Computed values

Pd₅Zn₂In₂ (110) in P4/mmm, No. 123 by DFT-r2SCAN -> specific surface energy 1.09 J/m2
Co₅In₁₁ (100) in P2/m, No. 10 by DFT-r2SCAN (remark: perhaps lowered by a distortion) -> specific surface energy 0.93 J/m2
LuTiTaO₆ (131) in Pnc2, No. 30 by DFT-r2SCAN -> specific surface energy 1.37 J/m2
Sr₂CuO₂Cl (0001) in R3̄m, No. 166 by r²SCAN+rVV10 (remark: may be polar) -> specific surface energy 1.58 J/m2
ordered Mg₀.₇₅Zn₀.₂₅S (331) in P4̄3m, No. 215 by DFT-r2SCAN -> specific surface energy 0.82 J/m2
SrFe₂OS₂ (011) in Pmmn, No. 59 by DFT-r2SCAN -> specific surface energy 0.52 J/m2
Li₁₄Mg₄Cd₂ZnSi₇Te₂₈ (101) in I4̄, No. 82 by DFT-r2SCAN (remark: perhaps lowered by a distortion) -> specific surface energy 0.44 J/m2
NdNiGe₂ (001) in Cmcm, No. 63, no spin by DFT-r2SCAN -> specific surface energy 1.12 J/m2
ordered Mg₀.₅Cd₀.₅SiAs₂ (102) in I4̄, No. 82 by DFT-r2SCAN -> specific surface energy 0.71 J/m2
NaCu₃Hf₂O₆ (131̄) in C2/m, No. 12 by DFT-r2SCAN -> specific surface energy 0.88 J/m2
TlInGaI₃ (212̄) in P2₁/m, No. 11 by r²SCAN+rVV10 -> specific surface energy 0.27 J/m2
Sc₃ZrN₃ (311̄) in Cm, No. 8 by DFT-r2SCAN -> specific surface energy 1.45 J/m2
Cs₂NaNi₃RhTe₆ (0001) in R3̄m, No. 166, no spin by r²SCAN+rVV10 (remark: may be polar) -> specific surface energy 0.40 J/m2
Cs2Bi2V2WO12 in C2/c, (100) surface by DFT-r2SCAN -> specific surface energy 0.32 J/m2
Zr₃W₄N₁₂ (221) in P4/nbm, No. 125 by DFT-r2SCAN -> specific surface energy 1.28 J/m2
CsHgF₄ (101̄) in C2/c, No. 15 by r²SCAN+rVV10 -> specific surface energy 0.28 J/m2